Q: What does rSCAN give for Ag₃Cr₃Se₂STe₃ (Cm, monoclinic) (remark: doubtful: it includes the strain energy of another functional's geometry)?
A: The formation energy referenced to the R3m phases of AgCrSeTe and AgCrSTe is -3.142 meV per atom.